DFT results

Y5RhAu4 (space group No. 123) | SOGGA | density of states within about 0.2 eV of the Fermi energy: 0.642 states/eV per atom
Pt5Se2S2 (space group No. 7) | PET-MAD-S 1.6 (machine-learned potential) | volume per atom: 17.9 Å³/atom
AuPO4 (gold(III) phosphate) (space group No. 15), point defect Se_O (site 2 of 2), 6.25% Se | hybrid DFT (HSE06) (remark: doubtful) | theoretical maximum bandgap in the neighbourhood of the Fermi energy: 2.345 eV
Mg5AgIn4(110) slab (space group No. 123), 4.6 Å film | DFT (r2SCAN) | average nearest-neighbor distance ⟨dNN⟩: 2.996 angstrom | film thickness (nucleus to nucleus): 2.550 angstrom | shortest interatomic distance: 2.793 angstrom
Ti5RhCo4(110) slab (space group No. 123), 8.3 Å film | DFT (PBEsol) | average nearest-neighbor distance ⟨dNN⟩: 2.455 angstrom | film thickness (nucleus to nucleus): 6.509 angstrom | shortest interatomic distance: 2.304 angstrom
ScZr4Cu(101) slab (space group No. 123), 12.3 Å film | DFT (r2SCAN) | surface energy σ: 1.77 J/m²
Mg2RhSi(10-10) slab (space group No. 194), 10.8 Å film | HISS (remark: doubtful) | density of states within about 0.2 eV of the Fermi energy: 0.309 states/eV per atom
CaIrSn3 (space group I4mm), neutral Sn interstitial, 25-atom cell | hybrid DFT (HSE06) | density of states within about 0.4 eV of the Fermi energy: 0.297 states/eV per atom
CdAs2 (cadmium diarsenide) (space group No. 33) | hybrid DFT (HSE06) (remark: doubtful: it includes the strain energy of another functional's geometry) | formation energy: -0.16 eV atom⁻¹; vs experiment: CdAs2 (I4122): formation enthalpy = -4.2 kcal/mol, or -0.0607 eV/atom (298 K)
Ba2SrZn2Ga2 (space group No. 166) | DFT (PBEsol) (remark: without LO-TO splitting) | highest-frequency Γ mode without LO–TO splitting: 170 1/cm
TiWCu, (100)-oriented film, about 8 Å thick (on the ordered crystal's own axes), with Ni for the outermost Cu | DFT (PBEsol) | theoretical VBM–CBM gap: 0.00 eV
Ti5Co7(10-10) slab (space group No. 164), 12.4 Å film | DFT (r2SCAN) (remark: doubtful) | density of states within about 0.2 eV of the Fermi energy: 1.077 states/eV per atom | spin polarization ratio near the Fermi energy: -37.03 % | largest local magnetic moment (spin contribution): 1.706 μB